Calculated properties

HSE06 run on monoclinic HfO2 [P21/c], Se on O's site, charge +3, spin 1/2, on the O site with 3 Hf at a mean 2.08 Å, about C1 symmetry, nucleus: O with 4 Hf at 2.15 to 2.32 Å, 2.94 Å from the atom with the most spin (remark: this charge is never the stable one) finished: local p-channel spin population (PAW-sphere projection) = 0.011 electrons
HSE06 run on HfSiO4 [I41/amd], Al on Si's site next to La on Hf's site, charge -1, spin 1/2, about C1 symmetry, nucleus: O with 1 Si at 1.64 Å and 2 Hf at 2.13 to 2.27 Å, 2.59 Å from the atom with the most spin finished: local p-channel spin population (PAW-sphere projection) = 0.019 electrons
HSE06 run on monoclinic ZrO2 [P21/c], S on O's site, charge +3, spin 1/2, on the O site with 3 Zr at a mean 2.09 Å, about C1 symmetry, nucleus: O with 3 Zr at 2.06 to 2.17 Å, 2.54 Å from the atom with the most spin (remark: this charge is never the stable one) finished: local p-channel spin population (PAW-sphere projection) = 0.075 electrons
HSE06 run on wurtzite GaN [P63mc], Sc on Ga's site next to a vacancy of N, charge -1, spin 1, about Cs symmetry, nucleus: N with 4 Ga at 1.92 to 2.00 Å, 3.64 Å from the atom with the most spin, mean of 4 alike (remark: the ground state is unsure) finished: local p-channel spin population (PAW-sphere projection) = 0.042 electrons
HSE06 run on sinoite (Si2N2O), B incorporated on the Si sublattice next to a N-on-O antisite defect, charge 0, spin 1, about C1 symmetry, nucleus: N with 1 B at 1.59 Å and 1 Si at 1.80 Å, part of the defect and with the most spin finished: local p-channel spin population (PAW-sphere projection) = 1.063 electrons
HSE06 run on rutile (TiO2), F incorporated on the O sublattice next to Mg incorporated on the Ti sublattice, charge 0, spin 1/2, about C1 symmetry, nucleus: Ti with 6 O at 1.85 to 2.11 Å, 2.11 Å from the atom with the most spin (remark: this charge is never the stable one) finished: local p-channel spin population (PAW-sphere projection) = -0.003 electrons, integrated d spin density inside the atomic PAW sphere = -0.020 electrons
HSE06 run on AlN, Ge incorporated on the Al sublattice next to Zn incorporated on the Al sublattice, charge +1, spin 1/2, about C1 symmetry, nucleus: N with 3 Al at 1.85 to 1.89 Å and 1 Zn at 1.95 Å, 3.29 Å from the atom with the most spin finished: local p-channel spin population (PAW-sphere projection) = 0.048 electrons
HSE06 run on α-Al2O3 [R-3c], Hf on Al's site next to a vacancy of Al, charge -1, spin 1/2, about C1 symmetry, nucleus: O with 3 Al at 1.76 to 1.84 Å, 2.7 Å from the atom with the most spin finished: local p-channel spin population (PAW-sphere projection) = 0.020 electrons
HSE06 run on HfZrO4 [Pc], La on Zr's site next to N on O's site, polar orthorhombic phase, Hf and Zr in alternate (001) planes, charge +1, spin 1/2, on the O site with 2 Hf and 2 Zr at a mean 2.19 Å, about C1 symmetry, nucleus: O with 2 Hf at 2.15 to 2.36 Å and 2 Zr at 2.20 to 2.36 Å, 2.54 Å from the atom with the most spin finished: local p-channel spin population (PAW-sphere projection) = 0.035 electrons
HSE06 run on cubic Y2O3, H interstitial next to a H interstitial, charge -1, spin 1/2, about C3 symmetry, nucleus: O with 4 Y at 2.26 to 2.35 Å and 1 H at 2.40 Å, 2.4 Å from the atom with the most spin, mean of 3 alike (remark: this charge is never the stable one) finished: local p-channel spin population (PAW-sphere projection) = 0.068 electrons
HSE06 run on alpha-quartz SiO2 [P3221, No. 154], Ge incorporated on the Si sublattice next to Sn incorporated on the Si sublattice, charge -1, spin 1/2, about C1 symmetry, nucleus: O with 1 Si at 1.59 Å and 1 Sn at 1.97 Å, 1.97 Å from the atom with the most spin (remark: a lower, rearranged state exists) finished: local p-channel spin population (PAW-sphere projection) = 0.025 electrons
HSE06 run on BN [F-43m, No. 216], B-site vacancy next to a H interstitial, charge -1, spin 1/2, about Cs symmetry, nucleus: N with 4 B at 1.56 to 1.58 Å, 2.43 Å from the atom with the most spin finished: local p-channel spin population (PAW-sphere projection) = 0.031 electrons
HSE06 run on β-Ga2O3, Fe incorporated on the Ga sublattice next to N incorporated on the O sublattice, charge +1, spin 5/2, on the Ga site with 6 O at a mean 2.00 Å and the O site with 3 Ga at a mean 1.87 Å, about Cs symmetry, nucleus: O with 3 Ga at 1.82 to 2.06 Å and 1 Fe at 2.13 Å, 2.13 Å from the atom with the most spin, mean of 2 alike finished: local p-channel spin population (PAW-sphere projection) = 0.054 electrons
HSE06 run on β-Si3N4, Al incorporated on the Si sublattice next to B incorporated on the Si sublattice, charge -1, spin 1/2, about Cs symmetry, nucleus: N with 3 Si at 1.73 to 1.75 Å, 2.84 Å from the atom with the most spin, mean of 2 alike finished: local p-channel spin population (PAW-sphere projection) = 0.046 electrons
HSE06 run on c-In2O3, Ge incorporated on the In sublattice next to Mg incorporated on the In sublattice, charge +1, spin 1/2, on the In site with 6 O at a mean 2.18 Å and the In site with 6 O at a mean 2.19 Å, about C1 symmetry, nucleus: O with 1 Mg at 2.12 Å and 2 In at 2.29 to 2.32 Å, with the most spin (remark: a lower, rearranged state exists) finished: local p-channel spin population (PAW-sphere projection) = 0.627 electrons
HSE06 run on rutile SnO2 [P42/mnm], Ga on Sn's site next to Zn on Sn's site, charge -2, spin 1/2, about Cs symmetry, nucleus: O with 1 Ga at 2.09 Å, 1 Sn at 2.14 Å and 1 Zn at 2.29 Å, with the most spin finished: local p-channel spin population (PAW-sphere projection) = 0.736 electrons